Relaxed structures from a DFT study of interstitial H at the coincidence interface of C54 TiSi2(001) with N-terminated TiN(111)

They can include metastable forms and reference structures, such as a clean host or a free molecule. Learned potentials proposed many of the starting structures, and made any amorphous part.

A periodic cell (HN76Si80Ti97), relaxed in r2SCAN with the first 59 atoms held:
254
Lattice="11.873 4.1324 0 2.3153 12.3972 0 0.3063 0.0938 21.0042" pbc="T T T"
Ti 1.578 0.713 17.341
Ti 7.681 5.336 17.333
Ti 9.275 7.725 17.336
Ti 6.421 7.929 17.324
Ti 3.5 8.15 17.324
Ti 5.175 10.5 17.3
Ti 6.746 12.921 17.267
Ti 6.043 2.951 17.36
Ti 3.167 3.127 17.389
Ti 10.599 5.1 17.385
Ti 4.798 5.538 17.368
Ti 1.856 5.755 17.435
Ti 12.162 7.48 17.368
Ti 10.864 10.109 17.398
Ti 7.993 10.312 17.367
Ti 2.295 10.737 17.427
Ti 12.488 12.507 17.434
Ti 9.603 12.75 17.401
Ti 11.27 15.127 17.386
N 4.554 2.164 18.408
N 10.671 6.753 18.432
N 7.794 7.007 18.414
N 2.052 7.411 18.446
N 1.678 2.338 18.463
N 6.182 4.607 18.523
N 6.521 9.55 18.486
N 5.36 12.186 18.52
N 9.073 4.479 18.644
N 9.327 9.389 18.632
N 3.772 9.729 18.599
N 10.901 11.841 18.568
N 8.017 12.063 18.587
N 9.78 14.42 18.577
N 14.333 16.489 18.624
N 12.162 9.112 18.674
N 12.675 14.261 18.685
N 3.288 4.793 19.037
N 4.884 7.175 19.005
Ti 4.228 11.303 19.947
Si 6.691 12.444 19.869
Si 4.202 8.616 19.964
Ti 9.151 11.1 19.983
Si 9.044 5.598 20.117
Ti 6.818 7.095 20.14
Ti 11.35 15.359 20.13
Si 1.913 1.937 20.195
Ti 4.386 2.995 20.168
Si 6.701 4.378 20.225
Si 4.327 5.831 20.167
Ti 11.506 7.205 20.189
Si 9.211 8.439 20.199
Si 6.61 9.917 20.213
Si 9.079 14.273 20.209
Si 11.72 4.642 20.271
Ti 1.909 7.104 20.342
Si 11.635 9.757 20.302
Si 11.436 12.152 20.262
Si 13.279 13.705 20.264
Si 2.072 4.324 20.4
Ti 2.79 9.052 1.202
Ti 7.586 9.053 1.249
Si 7.558 11.814 1.22
Ti 5.24 13.242 1.174
Ti 9.976 4.936 1.285
Ti 5.227 4.979 1.306
Si 5.193 7.698 1.304
Si 9.975 10.428 1.341
Si 5.208 10.565 1.268
Si 2.757 11.767 1.273
Ti 9.938 13.189 1.274
Si 12.343 14.667 1.333
Si 0.551 2.247 1.403
Si 5.275 2.234 1.399
Si 7.549 3.538 1.367
Si 2.886 3.575 1.398
Si 2.926 6.318 1.363
Si 7.681 6.345 1.365
Si 9.939 7.639 1.383
Ti 12.396 9.082 1.456
Si 12.279 11.749 1.505
Ti 0.502 0.788 3.447
Si 2.814 7.688 3.446
Ti 5.229 9.104 3.392
Si 2.89 10.468 3.414
Si 7.64 10.483 3.353
Si 5.154 11.853 3.364
Si 2.913 2.19 3.453
Si 5.185 3.545 3.497
Si 9.918 3.55 3.484
Ti 7.6 4.941 3.512
Ti 2.855 4.958 3.51
Si 10.021 6.332 3.481
Si 5.267 6.379 3.479
Si 12.34 7.646 3.506
Si 7.596 7.66 3.455
Ti 9.995 9.057 3.486
Si 9.964 11.777 3.493
Ti 7.563 13.197 3.471
Ti 12.322 13.24 3.483
Si 9.961 14.608 3.486
Si 12.397 10.49 3.583
Si 6.455 8.408 5.518
Si 1.816 8.587 5.526
Si 4.03 9.781 5.537
Si 8.746 9.798 5.529
Ti 6.428 11.191 5.467
Si 4.08 12.534 5.543
Si 3.958 1.493 5.646
Ti 1.631 2.835 5.628
Si 8.821 4.247 5.64
Si 1.607 5.472 5.626
Si 11.128 5.456 5.56
Si 6.33 5.574 5.637
Si 11.202 8.387 5.575
Si 8.818 12.549 5.604
Si 11.115 13.882 5.642
Ti 13.524 15.26 5.608
Ti 6.386 2.873 5.705
Si 4.041 4.242 5.66
Ti 4.017 7.045 5.677
Ti 8.828 6.984 5.674
Ti 11.178 11.045 5.776
H 11.18 9.562 6.924
Si 1.801 7.18 7.43
Si 11.099 6.82 7.514
Si 6.325 9.793 7.526
Si 8.422 8.553 7.613
Si 11.256 4.158 7.74
Ti 6.367 7.047 7.71
Ti 8.729 11.082 7.721
Ti 4.019 11.213 7.672
Si 4.656 2.982 7.802
Si 8.762 5.53 7.845
Si 3.781 5.631 7.787
Si 11.039 12.644 7.761
Si 8.814 13.773 7.829
Ti 11.127 15.263 7.826
Si 2.364 1.548 7.862
Si 1.682 3.988 7.883
Si 6.63 4.432 7.899
Si 4.291 8.572 7.869
Si 6.417 12.196 7.857
Si 13.45 14.014 7.858
Si 11.461 10.406 8.492
Si 9.623 9.296 9.506
Si 8.1 7.013 9.554
Si 3.242 9.748 9.576
Ti 1.885 5.798 9.827
Si 7.411 10.86 9.835
Si 5.765 8.206 9.852
Si 3.893 12.287 9.936
Ti 12.581 12.542 9.896
Ti 6.106 2.907 10.014
Ti 3.178 3.087 9.954
Ti 10.483 5.112 9.953
Ti 4.987 5.543 9.996
Ti 12.099 7.586 9.972
Ti 9.676 12.636 9.998
Si 11.333 15.137 10.279
N 6.544 9.561 10.774
N 12.019 4.199 11.03
N 3.347 4.84 11.021
N 4.574 2.218 11.112
N 1.666 2.482 11.129
N 10.698 6.738 11.126
N 5.003 7.241 11.122
N 2.009 7.422 11.096
N 12.33 9.148 11.143
N 8.099 11.915 11.104
N 9.12 4.284 11.204
N 6.225 4.57 11.166
N 7.848 6.977 11.247
N 9.403 9.381 11.227
N 11.024 11.822 11.185
N 5.139 12.213 11.177
N 12.545 14.194 11.21
N 9.84 14.386 11.154
N 3.605 9.796 11.272
Ti 3.072 1.504 12.293
Ti 9.257 6.027 12.344
Ti 3.363 6.512 12.265
Ti 10.825 8.41 12.335
Ti 2.097 9.043 12.349
Ti 12.34 10.81 12.307
Ti 6.565 11.32 12.335
Ti 8.198 13.652 12.324
Ti 7.534 3.68 12.411
Ti 4.669 3.914 12.398
Ti 1.873 4.139 12.362
Ti 12.137 5.858 12.355
Ti 6.34 6.217 12.395
Ti 7.928 8.649 12.36
Ti 4.983 8.865 12.4
Ti 9.541 11.031 12.379
Ti 3.718 11.472 12.431
Ti 11.095 13.422 12.481
Ti 12.832 15.805 12.46
N 1.57 0.764 13.633
N 6.055 2.925 13.619
N 3.175 3.153 13.625
N 10.602 5.103 13.619
N 7.711 5.312 13.637
N 4.785 5.554 13.612
N 1.912 5.78 13.616
N 12.199 7.517 13.611
N 9.3 7.71 13.605
N 6.409 7.927 13.596
N 3.511 8.134 13.603
N 10.902 10.094 13.639
N 8.001 10.318 13.577
N 5.134 10.53 13.605
N 12.502 12.478 13.646
N 9.606 12.709 13.638
N 6.733 12.937 13.595
N 2.259 10.715 13.665
N 11.277 15.109 13.674
Ti 4.556 2.222 14.839
Ti 7.77 6.979 14.843
Ti 4.917 7.189 14.841
Ti 8.142 11.962 14.831
Ti 5.239 12.191 14.832
Ti 1.674 2.438 14.877
Ti 11.927 4.154 14.917
Ti 9.077 4.374 14.883
Ti 6.176 4.588 14.918
Ti 3.306 4.827 14.893
Ti 10.67 6.759 14.871
Ti 2.031 7.4 14.913
Ti 12.286 9.164 14.883
Ti 9.398 9.39 14.859
Ti 6.518 9.587 14.85
Ti 3.634 9.822 14.866
Ti 11.018 11.77 14.935
Ti 12.655 14.158 14.917
Ti 9.765 14.385 14.889
N 3.059 1.49 16.077
N 7.573 3.648 16.125
N 4.664 3.877 16.126
N 1.798 4.101 16.134
N 12.068 5.822 16.114
N 9.185 6.046 16.119
N 6.272 6.251 16.113
N 3.402 6.468 16.147
N 10.786 8.455 16.109
N 7.891 8.651 16.08
N 5.022 8.843 16.074
N 9.498 11.056 16.146
N 6.64 11.25 16.05
N 3.769 11.461 16.127
N 8.256 13.669 16.08
N 2.135 9.073 16.154
N 12.396 10.827 16.166
N 11.129 13.448 16.158
N 12.771 15.819 16.157

A periodic cell (HN76Si80Ti97), relaxed in r2SCAN with the first 59 atoms held:
254
Lattice="11.873 4.1324 0 2.3153 12.3972 0 0.3063 0.0938 21.0042" pbc="T T T"
Ti 1.578 0.713 17.341
Ti 7.681 5.336 17.333
Ti 9.275 7.725 17.336
Ti 6.421 7.929 17.324
Ti 3.5 8.15 17.324
Ti 5.175 10.5 17.3
Ti 6.746 12.921 17.267
Ti 6.043 2.951 17.36
Ti 3.167 3.127 17.389
Ti 10.599 5.1 17.385
Ti 4.798 5.538 17.368
Ti 1.856 5.755 17.435
Ti 12.162 7.48 17.368
Ti 10.864 10.109 17.398
Ti 7.993 10.312 17.367
Ti 2.295 10.737 17.427
Ti 12.488 12.507 17.434
Ti 9.603 12.75 17.401
Ti 11.27 15.127 17.386
N 4.554 2.164 18.408
N 10.671 6.753 18.432
N 7.794 7.007 18.414
N 2.052 7.411 18.446
N 1.678 2.338 18.463
N 6.182 4.607 18.523
N 6.521 9.55 18.486
N 5.36 12.186 18.52
N 9.073 4.479 18.644
N 9.327 9.389 18.632
N 3.772 9.729 18.599
N 10.901 11.841 18.568
N 8.017 12.063 18.587
N 9.78 14.42 18.577
N 14.333 16.489 18.624
N 12.162 9.112 18.674
N 12.675 14.261 18.685
N 3.288 4.793 19.037
N 4.884 7.175 19.005
Ti 4.228 11.303 19.947
Si 6.691 12.444 19.869
Si 4.202 8.616 19.964
Ti 9.151 11.1 19.983
Si 9.044 5.598 20.117
Ti 6.818 7.095 20.14
Ti 11.35 15.359 20.13
Si 1.913 1.937 20.195
Ti 4.386 2.995 20.168
Si 6.701 4.378 20.225
Si 4.327 5.831 20.167
Ti 11.506 7.205 20.189
Si 9.211 8.439 20.199
Si 6.61 9.917 20.213
Si 9.079 14.273 20.209
Si 11.72 4.642 20.271
Ti 1.909 7.104 20.342
Si 11.635 9.757 20.302
Si 11.436 12.152 20.262
Si 13.279 13.705 20.264
Si 2.072 4.324 20.4
Ti 2.791 9.052 1.2
Ti 7.585 9.053 1.249
Si 7.556 11.811 1.22
Ti 5.239 13.241 1.174
Ti 9.976 4.935 1.285
Ti 5.227 4.979 1.307
Si 5.194 7.698 1.304
Si 9.972 10.425 1.342
Si 5.207 10.565 1.268
Si 2.758 11.767 1.273
Ti 9.938 13.19 1.271
Si 12.344 14.668 1.333
Si 5.274 2.23 1.395
Si 0.556 2.254 1.413
Si 7.548 3.536 1.368
Si 2.884 3.573 1.399
Si 2.925 6.317 1.359
Si 7.681 6.344 1.365
Si 9.939 7.636 1.384
Ti 12.393 9.077 1.458
Si 12.281 11.752 1.5
Ti 0.503 0.789 3.448
Si 2.813 7.686 3.444
Ti 5.227 9.103 3.392
Si 2.889 10.468 3.413
Si 7.642 10.477 3.356
Si 5.157 11.853 3.365
Si 2.906 2.191 3.452
Si 5.187 3.543 3.494
Si 9.918 3.552 3.484
Ti 7.598 4.94 3.511
Ti 2.848 4.96 3.502
Si 10.02 6.33 3.482
Si 5.261 6.378 3.479
Si 7.596 7.659 3.453
Si 12.31 7.658 3.543
Ti 9.998 9.054 3.486
Si 9.967 11.784 3.484
Ti 7.561 13.196 3.468
Ti 12.32 13.242 3.481
Si 9.966 14.608 3.489
Si 12.396 10.493 3.57
Si 6.458 8.408 5.513
Si 1.817 8.594 5.517
Si 4.033 9.789 5.537
Si 8.775 9.792 5.537
Ti 6.438 11.196 5.47
Si 4.087 12.539 5.542
Si 3.966 1.503 5.643
Ti 1.643 2.839 5.636
Si 4.024 4.205 5.628
Si 8.825 4.25 5.637
Si 1.564 5.471 5.622
Si 11.134 5.471 5.56
Si 6.328 5.574 5.632
Si 8.828 12.548 5.598
Ti 13.526 15.268 5.61
Ti 6.391 2.872 5.702
Ti 4.016 7.047 5.679
Ti 8.823 6.985 5.669
Si 11.2 8.489 5.655
Ti 11.19 11.095 5.736
Si 11.119 13.869 5.653
Si 1.759 7.196 7.417
Si 11.11 6.867 7.496
Si 6.34 9.789 7.521
Si 8.426 8.543 7.618
Si 11.262 4.169 7.74
Si 3.815 5.577 7.726
Ti 6.359 7.041 7.704
Ti 8.764 11.07 7.712
Ti 4.028 11.221 7.673
Si 4.672 2.975 7.801
Si 8.767 5.536 7.843
Si 11.064 12.608 7.779
Si 8.839 13.771 7.822
Ti 11.137 15.266 7.824
Si 2.386 1.56 7.862
Si 1.683 4.01 7.883
Si 6.642 4.427 7.902
Si 4.299 8.59 7.854
Si 6.434 12.187 7.872
Si 13.455 14.021 7.865
Si 11.47 10.252 8.329
H 3.524 6.5 9.189
Si 8.101 7.016 9.55
Si 9.63 9.307 9.507
Si 3.255 9.751 9.576
Ti 1.893 5.803 9.806
Si 7.418 10.861 9.828
Si 5.757 8.207 9.856
Si 3.895 12.291 9.938
Ti 12.578 12.54 9.902
Ti 6.11 2.92 10.022
Ti 3.181 3.095 9.955
Ti 10.486 5.116 9.958
Ti 4.952 5.535 9.966
Ti 12.105 7.6 9.972
Ti 9.684 12.632 9.993
Si 11.335 15.136 10.276
N 6.549 9.563 10.771
N 12.019 4.2 11.03
N 3.337 4.83 11.037
N 4.575 2.218 11.111
N 1.667 2.481 11.127
N 10.698 6.739 11.125
N 5.008 7.245 11.133
N 1.998 7.417 11.112
N 8.102 11.914 11.1
N 9.12 4.284 11.201
N 6.223 4.569 11.177
N 7.848 6.977 11.242
N 12.324 9.149 11.155
N 9.406 9.377 11.227
N 11.029 11.82 11.178
N 5.139 12.213 11.179
N 12.549 14.192 11.209
N 9.843 14.383 11.151
N 3.604 9.796 11.276
Ti 3.074 1.505 12.293
Ti 9.254 6.027 12.347
Ti 3.362 6.508 12.28
Ti 10.818 8.405 12.338
Ti 12.339 10.806 12.302
Ti 6.567 11.318 12.331
Ti 8.201 13.65 12.322
Ti 7.54 3.678 12.412
Ti 4.671 3.904 12.406
Ti 1.862 4.127 12.373
Ti 12.137 5.858 12.353
Ti 6.334 6.212 12.373
Ti 7.926 8.65 12.358
Ti 4.982 8.872 12.403
Ti 2.099 9.048 12.35
Ti 9.543 11.031 12.378
Ti 3.717 11.476 12.433
Ti 11.096 13.421 12.482
Ti 12.832 15.804 12.458
N 1.57 0.765 13.634
N 6.056 2.925 13.617
N 3.175 3.152 13.624
N 10.602 5.102 13.619
N 7.709 5.314 13.634
N 4.787 5.553 13.61
N 1.911 5.777 13.618
N 12.197 7.516 13.614
N 9.297 7.709 13.605
N 6.411 7.923 13.592
N 3.512 8.133 13.604
N 10.901 10.094 13.638
N 8.001 10.318 13.576
N 5.135 10.53 13.605
N 12.502 12.477 13.645
N 9.607 12.709 13.636
N 6.734 12.936 13.593
N 2.26 10.716 13.666
N 11.278 15.109 13.673
Ti 4.555 2.223 14.842
Ti 7.773 6.981 14.845
Ti 4.919 7.189 14.84
Ti 8.142 11.962 14.829
Ti 5.241 12.188 14.83
Ti 1.677 2.437 14.877
Ti 11.926 4.153 14.918
Ti 9.079 4.374 14.885
Ti 6.177 4.591 14.913
Ti 3.307 4.827 14.893
Ti 10.673 6.761 14.87
Ti 2.03 7.4 14.914
Ti 12.287 9.166 14.882
Ti 9.398 9.389 14.858
Ti 6.519 9.588 14.852
Ti 3.635 9.819 14.865
Ti 11.017 11.772 14.935
Ti 12.653 14.159 14.916
Ti 9.763 14.386 14.887
N 3.059 1.488 16.078
N 7.573 3.648 16.124
N 4.665 3.878 16.125
N 1.798 4.101 16.134
N 12.069 5.821 16.115
N 9.186 6.046 16.119
N 6.273 6.251 16.113
N 3.402 6.468 16.146
N 10.787 8.456 16.11
N 7.891 8.652 16.08
N 5.023 8.844 16.074
N 9.498 11.056 16.145
N 6.641 11.251 16.051
N 3.77 11.46 16.127
N 8.257 13.668 16.08
N 2.135 9.073 16.153
N 12.396 10.827 16.167
N 11.128 13.449 16.158
N 12.772 15.819 16.158

A periodic cell (HN76Si80Ti97), relaxed in r2SCAN with the first 59 atoms held:
254
Lattice="11.873 4.1324 0 2.3153 12.3972 0 0.3063 0.0938 21.0042" pbc="T T T"
Ti 1.578 0.713 17.341
Ti 7.681 5.336 17.333
Ti 9.275 7.725 17.336
Ti 6.421 7.929 17.324
Ti 3.5 8.15 17.324
Ti 5.175 10.5 17.3
Ti 6.746 12.921 17.267
Ti 6.043 2.951 17.36
Ti 3.167 3.127 17.389
Ti 10.599 5.1 17.385
Ti 4.798 5.538 17.368
Ti 1.856 5.755 17.435
Ti 12.162 7.48 17.368
Ti 10.864 10.109 17.398
Ti 7.993 10.312 17.367
Ti 2.295 10.737 17.427
Ti 12.488 12.507 17.434
Ti 9.603 12.75 17.401
Ti 11.27 15.127 17.386
N 4.554 2.164 18.408
N 10.671 6.753 18.432
N 7.794 7.007 18.414
N 2.052 7.411 18.446
N 1.678 2.338 18.463
N 6.182 4.607 18.523
N 6.521 9.55 18.486
N 5.36 12.186 18.52
N 9.073 4.479 18.644
N 9.327 9.389 18.632
N 3.772 9.729 18.599
N 10.901 11.841 18.568
N 8.017 12.063 18.587
N 9.78 14.42 18.577
N 14.333 16.489 18.624
N 12.162 9.112 18.674
N 12.675 14.261 18.685
N 3.288 4.793 19.037
N 4.884 7.175 19.005
Ti 4.228 11.303 19.947
Si 6.691 12.444 19.869
Si 4.202 8.616 19.964
Ti 9.151 11.1 19.983
Si 9.044 5.598 20.117
Ti 6.818 7.095 20.14
Ti 11.35 15.359 20.13
Si 1.913 1.937 20.195
Ti 4.386 2.995 20.168
Si 6.701 4.378 20.225
Si 4.327 5.831 20.167
Ti 11.506 7.205 20.189
Si 9.211 8.439 20.199
Si 6.61 9.917 20.213
Si 9.079 14.273 20.209
Si 11.72 4.642 20.271
Ti 1.909 7.104 20.342
Si 11.635 9.757 20.302
Si 11.436 12.152 20.262
Si 13.279 13.705 20.264
Si 2.072 4.324 20.4
Ti 2.787 9.048 1.205
Ti 7.582 9.051 1.246
Si 7.555 11.817 1.213
Ti 5.238 13.242 1.175
Ti 9.974 4.935 1.286
Ti 5.225 4.979 1.306
Si 5.188 7.694 1.302
Si 9.973 10.428 1.341
Si 5.204 10.565 1.267
Si 2.755 11.766 1.274
Ti 9.937 13.19 1.27
Si 12.341 14.667 1.335
Si 0.551 2.248 1.409
Si 5.273 2.239 1.397
Si 7.548 3.539 1.368
Si 2.884 3.579 1.403
Si 2.923 6.313 1.366
Si 7.68 6.344 1.365
Si 9.938 7.637 1.385
Ti 12.392 9.078 1.459
Si 12.277 11.748 1.505
Si 7.629 10.494 3.338
Ti 0.496 0.787 3.45
Ti 5.219 9.101 3.389
Si 2.882 10.464 3.414
Si 5.154 11.851 3.365
Si 2.902 2.19 3.452
Si 5.175 3.546 3.499
Si 9.912 3.553 3.484
Ti 7.592 4.942 3.512
Ti 2.839 4.957 3.524
Si 10.011 6.331 3.486
Si 5.257 6.376 3.479
Si 12.317 7.647 3.529
Si 2.805 7.68 3.451
Si 7.588 7.66 3.453
Ti 9.986 9.056 3.486
Si 9.951 11.779 3.49
Ti 7.556 13.199 3.462
Ti 12.312 13.241 3.484
Si 9.956 14.609 3.486
Si 12.389 10.488 3.582
Si 6.426 8.388 5.519
Si 1.813 8.594 5.525
Si 8.689 9.738 5.509
Si 4.03 9.789 5.535
Ti 6.432 11.185 5.475
Si 4.077 12.532 5.543
Si 3.953 1.487 5.637
Ti 1.636 2.829 5.631
Si 8.816 4.249 5.637
Si 11.13 5.474 5.564
Si 6.324 5.569 5.636
Si 11.22 8.438 5.603
Si 8.807 12.562 5.586
Si 11.111 13.873 5.649
Ti 13.519 15.267 5.608
Ti 6.379 2.871 5.703
Si 4.031 4.247 5.668
Si 1.554 5.47 5.664
Ti 8.821 6.999 5.681
Ti 4.016 7.051 5.68
Ti 11.166 11.072 5.757
H 10.025 10.081 6.773
Si 11.096 6.864 7.505
Si 1.862 7.219 7.458
Si 6.323 9.781 7.527
Si 11.257 4.168 7.739
Ti 6.339 7.035 7.714
Si 8.402 8.516 7.678
Ti 8.742 11.069 7.691
Ti 4.019 11.213 7.674
Si 4.648 2.948 7.789
Si 8.764 5.527 7.839
Si 3.811 5.654 7.791
Si 11.058 12.629 7.773
Si 8.828 13.767 7.825
Ti 11.128 15.264 7.823
Si 2.357 1.544 7.87
Si 1.69 4.001 7.88
Si 6.625 4.422 7.897
Si 4.268 8.574 7.864
Si 6.419 12.187 7.868
Si 13.455 14.02 7.859
Si 11.549 10.34 8.398
Si 9.665 9.332 9.498
Si 8.059 6.969 9.558
Si 3.239 9.754 9.582
Ti 1.906 5.797 9.836
Si 5.741 8.216 9.85
Si 7.4 10.869 9.825
Si 3.895 12.29 9.938
Ti 12.588 12.536 9.896
Ti 6.108 2.904 10.011
Ti 3.183 3.086 9.953
Ti 10.481 5.116 9.952
Ti 4.995 5.545 10.001
Ti 12.107 7.586 9.967
Ti 9.681 12.625 9.991
Si 11.336 15.135 10.277
N 6.544 9.562 10.765
N 12.02 4.201 11.029
N 3.353 4.838 11.025
N 4.577 2.216 11.111
N 1.67 2.482 11.128
N 10.701 6.74 11.12
N 5.002 7.243 11.128
N 2.013 7.42 11.1
N 12.336 9.15 11.136
N 8.1 11.912 11.098
N 9.842 14.381 11.149
N 9.121 4.283 11.202
N 6.23 4.567 11.169
N 9.408 9.379 11.214
N 11.03 11.82 11.181
N 5.14 12.212 11.179
N 12.548 14.193 11.209
N 7.848 6.974 11.25
N 3.606 9.797 11.277
Ti 3.074 1.504 12.293
Ti 9.26 6.027 12.345
Ti 3.366 6.511 12.271
Ti 10.827 8.41 12.332
Ti 12.342 10.809 12.306
Ti 6.568 11.318 12.334
Ti 8.2 13.65 12.32
Ti 7.537 3.679 12.411
Ti 4.672 3.912 12.398
Ti 1.875 4.138 12.362
Ti 12.139 5.859 12.353
Ti 6.341 6.216 12.399
Ti 7.932 8.651 12.351
Ti 4.985 8.866 12.404
Ti 2.098 9.042 12.35
Ti 9.544 11.03 12.375
Ti 3.719 11.473 12.433
Ti 11.096 13.42 12.478
Ti 12.833 15.804 12.458
N 1.571 0.765 13.633
N 6.058 2.924 13.618
N 3.177 3.152 13.625
N 10.604 5.103 13.618
N 7.713 5.311 13.637
N 4.787 5.553 13.615
N 1.913 5.779 13.617
N 12.2 7.517 13.61
N 9.301 7.711 13.601
N 6.412 7.928 13.595
N 3.513 8.134 13.606
N 10.903 10.094 13.636
N 8.003 10.316 13.574
N 5.135 10.531 13.605
N 12.503 12.478 13.646
N 9.608 12.707 13.635
N 6.735 12.936 13.593
N 2.26 10.716 13.665
N 11.278 15.108 13.673
Ti 4.558 2.221 14.839
Ti 7.772 6.979 14.841
Ti 4.918 7.189 14.843
Ti 6.519 9.587 14.849
Ti 8.143 11.96 14.829
Ti 5.241 12.191 14.831
Ti 1.675 2.438 14.876
Ti 11.928 4.155 14.917
Ti 9.079 4.374 14.883
Ti 6.178 4.587 14.918
Ti 3.308 4.826 14.893
Ti 10.672 6.76 14.869
Ti 2.032 7.399 14.914
Ti 12.287 9.163 14.883
Ti 9.399 9.389 14.855
Ti 3.635 9.822 14.867
Ti 11.019 11.769 14.933
Ti 12.655 14.158 14.917
Ti 9.767 14.383 14.888
N 6.641 11.25 16.05
N 3.059 1.49 16.077
N 7.575 3.647 16.124
N 4.665 3.877 16.126
N 1.798 4.101 16.134
N 12.068 5.822 16.114
N 9.186 6.046 16.119
N 6.274 6.25 16.113
N 3.402 6.467 16.148
N 10.786 8.456 16.108
N 7.892 8.651 16.079
N 5.023 8.844 16.074
N 9.499 11.055 16.145
N 3.77 11.461 16.127
N 8.257 13.668 16.08
N 2.136 9.073 16.153
N 12.396 10.826 16.166
N 11.13 13.448 16.158
N 12.772 15.819 16.157
